Calculated properties

At the PBEsol on HSE06 geometries level, a Ga vacancy (charge +3; 6.1 Å into the GaN from the interface at the Ga face (0001) of GaN; nearest its centre are N at 0.7 Å, N at 1.6 Å and N at 1.7 Å) in a stack of Al₂O₃ layer on the (0001) surface of GaN (remark: atoms' shifts narrowly missed their lab check; one small model of the interface; the glass has partly ordered; atoms move off their sites) shows an initial-state contribution to the defect-induced N 1s binding-energy shift of an atom 0.7 Å from the defect's center of 4.53 eV, an initial-state contribution to the defect-induced N 1s binding-energy shift of an atom 1.6 Å from the defect's center of 2.74 eV, an initial-state contribution to the defect-induced N 1s binding-energy shift of an atom 1.7 Å from the defect's center of 2.46 eV, an initial-state contribution to the defect-induced N 1s binding-energy shift of an atom 2.0 Å from the defect's center of -0.45 eV, an initial-state Ga 2p binding-energy shift caused by the defect (one atom 3.1 Å from the defect's centre, the 4th highest in value of 4 sorts there) of 0.36 eV and a change in Ga 2p binding energy on introducing the defect (initial-state model, single-atom value, 3rd highest among 4 kinds of site 3.1 Å from the defect centre) of 0.42 eV. According to PBEsol on HSE06 geometries, interstitial H (charge 0; spin moment 1 μB; 0.3 Å into the Si from the interface; nearest its centre are H at 0.0 Å, N at 1.0 Å and Si at 2.3 Å) in a stack of Si₃N₄/Si(001) stack (remark: atoms' shifts narrowly missed their lab check; one small model of the interface; the H stays a proton, with its electrons on the stack's own atoms) has an initial-state contribution to the defect-induced N 1s binding-energy shift of an atom 3.3 Å from the defect's center of -0.15 eV, an initial-state contribution to the defect-induced Si 2p binding-energy shift of an atom 3.4 Å from the defect's center of 0.00 eV and an initial-state contribution to the defect-induced Si 2p binding-energy shift of an atom 3.5 Å from the defect's center of 0.03 eV. According to PBEsol on HSE06 geometries, a Ga dangling bond (backed by three N) (charge +1; 1.2 Å into the GaN from the interface at the Ga face (0001) of GaN; nearest its centre are Ga at 0.0 Å, N at 1.9 Å and N at 1.9 Å) in a stack of Al2SiO5 on GaN(0001) (remark: atoms' shifts narrowly missed their lab check; one small model of the interface) has a defect-induced N 1s BE shift without final-state effects (mean of 2 atoms 3.7 Å from the defect center) of 0.36 eV. According to PBEsol on HSE06 geometries, an N dangling bond (backed by two Si and one Ga) (charge -1; 1.2 Å into the amorphous Si3N4 from the interface at the Ga face (0001) of GaN; nearest its centre are N at 0.0 Å, Si at 1.7 Å and Si at 1.7 Å) in a stack of GaN capped with Si₃N₄ on its polar surfaces (remark: atoms' shifts narrowly missed their lab check; one small model of the interface) has a defect-induced N 1s BE shift without final-state effects (mean of 2 atoms 2.9 Å from the defect center) of -0.51 eV, a defect-induced initial-state N 1s binding-energy shift for one atom 3.0 Å from the defect center (lower-valued of 2 site types at that distance) of -0.60 eV, an initial-state N 1s core-electron binding energy shift (ΔCEBE) induced by the defect on one atom lying 3.0 Å from its centre, the higher in value of 2 classes at that radius of -0.46 eV, an initial-state contribution to the defect-induced Ga 2p binding-energy shift of an atom 3.1 Å from the defect's center of -0.42 eV, an initial-state contribution to the defect-induced N 1s binding-energy shift of an atom 3.1 Å from the defect's center of -0.50 eV and an initial-state contribution to the defect-induced Si 2p binding-energy shift of an atom 3.3 Å from the defect's center of -0.45 eV. At the PBEsol on HSE06 geometries level, interstitial H (charge +1; 0.1 Å into the amorphous SiO2 from the interface at the N face (000-1) of GaN; nearest its centre are H at 0.0 Å, N at 1.0 Å and O at 2.3 Å) in a stack of GaN capped with SiO₂ on its polar surfaces (remark: atoms' shifts narrowly missed their lab check; one small model of the interface) shows a defect-induced N 1s BE shift without final-state effects (mean of 2 atoms 3.3 Å from the defect center, lower signed value of the 2 site types there) of 0.23 eV and an initial-state N 1s core-electron binding energy shift (ΔCEBE) induced by the defect on one atom lying 3.3 Å from its centre, the higher in value of 2 classes at that radius of 0.42 eV. According to PBEsol on HSE06 geometries, an N dangling bond (backed by two Si) with added H (charge +1; spin moment 1 μB; 6.4 Å into the amorphous Si3N4 from the interface; nearest its centre are H at 0.5 Å, N at 0.5 Å and Si at 2.0 Å) in a stack of SiO2 on Si3N4 (remark: atoms' shifts narrowly missed their lab check; one small model of the interface) has an initial-state contribution to the defect-induced N 1s binding-energy shift of an atom 3.5 Å from the defect's center of 0.59 eV, an initial-state contribution to the defect-induced Si 2p binding-energy shift of an atom 3.6 Å from the defect's center of 0.32 eV, an initial-state contribution to the defect-induced Si 2p binding-energy shift of an atom 3.7 Å from the defect's center of 0.36 eV and an initial-state contribution to the defect-induced N 1s binding-energy shift of an atom 3.8 Å from the defect's center of 0.35 eV.